DFT results

Within r2SCAN, W2AlB2 (space group Pmmn) is found to have a volume of 11.1 Å³ per atom.

Within r2SCANh, Ca8 Ga9 O42 Rb1 Si6 Ta2 W1 (space group C2) is found to have a volume of 12.5 Å³ per atom.

Within r2SCAN+rVV10, Ca1 Cl4 Mg1 (space group I4₁/a) is found to have a volume of 23.7 Å³ per atom.

F6 Ta1 Tl1 (space group R-3) was studied in r2SCANh, where its volume equals 16.3 Å³ per atom.

ZrZn2Al (space group P4/mmm) was studied in r2SCAN, where its volume equals 16.5 Å³ per atom.

Within r2SCAN, F4 Hg1 Mg3 O2 (space group C2/m) is found to have a volume of 14.5 Å³ per atom.

B2 Ho1 Os2 (space group Fddd) was studied in r2SCAN, where its volume equals 14.4 Å³ per atom.

Rb₃BO₃ (rubidium orthoborate) (space group R-3c) was studied in r2SCAN, where its volume equals 20.3 Å³ per atom.

C3 Hf2 Nb1 (space group P6₃mc) was studied in r2SCAN, where its volume equals 12.0 Å³ per atom.

Cd1 Li2 Se4 Si1 (space group I-42m) was studied in HSE06+D3, where its volume equals 22.5 Å³ per atom.

Within r2SCAN+rVV10, ScBi (space group P63/mmc) is found to have a volume of 27.3 Å³ per atom.

C2 Mo1 Zr1 (space group R-3m) was studied in r2SCAN, where its volume equals 11.5 Å³ per atom.

Within HSEsol, GdBi7In8S24 (space group Cm) is found to have a volume of 24.8 Å³ per atom.

Within r2SCAN, Al1 Co2 Ge2 (space group P-3m1) is found to have a volume of 13.2 Å³ per atom.

Within HSE06+D3, Hf1 O3 Zn1 (space group R-3) is found to have a volume of 11.3 Å³ per atom.

BaCu5Si3 (space group Cmcm) was studied in r2SCAN, where its volume equals 16.0 Å³ per atom.